Simulation summary

| compound | space group | system | theory | remark | VBM depth below vacuum [eV] |
|---|---|---|---|---|---|
| trigonal Ca2SnTe3 | P-3m1 | (10-10) surface, film 11.6 angstroms in thickness | MS1 | - | 3.69 |
| CuNbO3 | P-1 | (010) surface, 13.5 Å film | HISS | - | 6.52 |
| Ba2CuGe2O7 | P-421m | (100) surface, 4.2 Å film | PBEsol | - | 4.64 |
| hexagonal ZnWN2 | P6_3/mmc | (11-20) surface, film 7.2 angstroms in thickness | r2SCAN | - | 3.99 |
| orthorhombic RbH2OF | Pnma | (010) surface, film 6.2 angstroms in thickness | BLYP | - | 6.28 |
| monoclinic InSbSe | Cm | 2D sheet, number of layers: 2 | r2SCAN+D3(BJ) | doubtful | 4.90 |
| Sr2SeBr2 | - | tellurium-on-bromine substitution in a sheet, site fraction 1/14 | r2SCAN+D3(BJ) | - | 6.46 |
| monoclinic LaTaN2O | P2_1/m | (010) surface, film 5.8 angstroms in thickness | r2SCAN+D3(BJ)-ATM | - | 4.35 |
| hexagonal KHBr2 | P6_3/mmc | (11-20) surface, film 12.8 angstroms in thickness | optPBE-vdW | - | 6.47 |
| RbAlO2 | I-42d | (110) surface, 7.9 Å film | r2SCAN | - | 4.92 |
| orthorhombic ordered Cd0.5Zn0.5Se | Pmn2_1 | (100) surface, film 6.2 angstroms in thickness | PBEsol | - | 5.86 |
| triclinic GaSe2 | P-1 | 2D sheet, 1L | HSE06+D3 | - | 5.23 |
| SbAsO3 | - | 2D sheet | PBEsol | - | 6.00 |
| tetragonal Sr2GaNbO6 | I4/m | (100) surface, film 8.3 angstroms in thickness | HSE06 | - | 6.79 |
| Na3Ba3As2Bi | - | (10-10)-oriented film, approximately 7 Å thick, indexed in the unit cell of the ordered structure | HISS | - | 2.42 |
| monoclinic HfSSe | C2/m | 2D sheet, 1L | HISS | - | 6.76 |
| Mg2CdZn2Se5 | I-4m2 | (100) surface, 8.2 Å film | HSE06 | - | 6.38 |
| Ga5P4Sb | I-4 | (100) surface, 8.8 Å film | PBEsol | - | 4.69 |
| orthorhombic In3P2As | Pmn2_1 | (100) surface, film 4.2 angstroms in thickness | r2SCAN+D4+SOC | - | 5.52 |
| Mg2CdZnO4 | Cm | (010) surface, 8.3 Å film | r2SCAN+rVV10 | - | 5.77 |
| alpha-gallium(III) oxide | - | (0001) surface, film 6.7 angstroms in thickness | PBEsol | - | 7.21 |
| Y3ScC2Se2 | P3m1 | (11-20) surface, 7.3 Å film | r2SCAN+D3(BJ)-ATM | - | 3.75 |
| HfSnPtSe6 | - | neutral hafnium antisite on the tin site in a sheet, cell size N_atoms = 36 | HSE06 | - | 6.23 |
| monoclinic LiAuS2 | C2/m | (100) surface, film 13.4 angstroms in thickness | HSE06 | - | 6.43 |